Within WC, Ba4SSe3 (Pmmm) is found to have a V/N of 34.5 A^3/atom.